Computed values

We ran r2SCAN on CrAs$_2$ in Pnnm, orthorhombic and found that its logarithmic volume derivative of the magnetic moment is 0.90 and its bulk modulus is 93.3 GPa.
We ran r2SCAN on CoPt$_2$ in Cmcm, orthorhombic and found that its logarithmic volume derivative of the magnetic moment is 0.23 and its bulk modulus is 230 GPa.
We ran r2SCAN on Ti$_5$Si in Cmmm, orthorhombic and found that its logarithmic volume derivative of the magnetic moment is 2.93 and its bulk modulus is 121 GPa.
We ran r2SCAN on Fe$_2$NiPt$_3$ in Cmmm, orthorhombic and found that its logarithmic volume derivative of the magnetic moment is 0.56 and its bulk modulus is 220 GPa.
When La$_4$Ag$_3$Sn in I4/mmm, tetragonal is calculated with r2SCAN, the logarithmic volume derivative of the magnetic moment is -1.89 and the bulk modulus is 54.3 GPa.
When EuAuGe in Imm2, orthorhombic is calculated with r2SCAN, the logarithmic volume derivative of the magnetic moment is 0.00 and the bulk modulus is 69.9 GPa.
We ran r2SCAN on Ti6CoGa2 in P-62m and found that its logarithmic volume derivative of the magnetic moment is 4.35 and its bulk modulus is 126 GPa.
When Mn$_2$TiSe$_4$ in Cm, monoclinic is calculated with r2SCAN, the logarithmic volume derivative of the magnetic moment is 0.29 and the bulk modulus is 51.7 GPa.
When TiTa$_2$Nb in F$\bar{4}$3m, cubic is calculated with r2SCAN, the logarithmic volume derivative of the magnetic moment is 5.21 and the bulk modulus is 161 GPa.
When V$_{12}$Ga$_3$Sn in Pmmm, orthorhombic is calculated with r2SCAN, the logarithmic volume derivative of the magnetic moment is 5.12 and the bulk modulus is 135 GPa.
When CrAgAu$_6$ in P4/mmm, tetragonal is calculated with r2SCAN, the logarithmic volume derivative of the magnetic moment is 0.06 and the bulk modulus is 139 GPa.
When Hf$_2$Cu$_3$Au in P4mm, tetragonal is calculated with r2SCAN, the logarithmic volume derivative of the magnetic moment is 0.92 and the bulk modulus is 152 GPa.
We ran r2SCAN on NbMnPd$_6$ in P4/mmm, tetragonal and found that its logarithmic volume derivative of the magnetic moment is 0.15 and its bulk modulus is 186 GPa.
We ran r2SCAN on V$_6$MnFe in P4/mmm, tetragonal and found that its logarithmic volume derivative of the magnetic moment is 4.99 and its bulk modulus is 130 GPa.
We ran r2SCAN on FeCoPt in I4mm, tetragonal and found that its logarithmic volume derivative of the magnetic moment is 0.27 and its bulk modulus is 213 GPa.
We ran r2SCAN on Ti$_6$RhPd$_5$ in Immm, orthorhombic and found that its logarithmic volume derivative of the magnetic moment is 0.99 and its bulk modulus is 170 GPa.
When GdRhSi3 in I4mm is calculated with r2SCAN, the logarithmic volume derivative of the magnetic moment is 0.00 and the bulk modulus is 128 GPa.
We ran r2SCAN on La$_9$Sn$_3$N$_2$ in P$\bar{3}$m1, trigonal and found that its logarithmic volume derivative of the magnetic moment is 3.00 and its bulk modulus is 53.6 GPa.
When Mn2Pt5Ga in Pbam is calculated with r2SCAN, the logarithmic volume derivative of the magnetic moment is 0.35 and the bulk modulus is 205 GPa.
We ran r2SCAN on CuIrO$_4$ in I4$_1$md, tetragonal and found that its logarithmic volume derivative of the magnetic moment is 2.81 and its bulk modulus is 216 GPa.
We ran r2SCAN+rVV10 on Mn$_2$TaTe$_6$ in C2/m, monoclinic and found that its logarithmic volume derivative of the magnetic moment is 0.43 and its bulk modulus is 30.6 GPa.
We ran r2SCAN on Ca8Ga2Si in C2/m and found that its logarithmic volume derivative of the magnetic moment is 0.88 and its bulk modulus is 26.8 GPa.
When Ti4MnFe in P4/mmm is calculated with r2SCAN, the logarithmic volume derivative of the magnetic moment is 2.99 and the bulk modulus is 128 GPa.
When Ba$_4$Ga$_3$Ge in Pmm2, orthorhombic is calculated with r2SCAN, the logarithmic volume derivative of the magnetic moment is 0.69 and the bulk modulus is 23.8 GPa.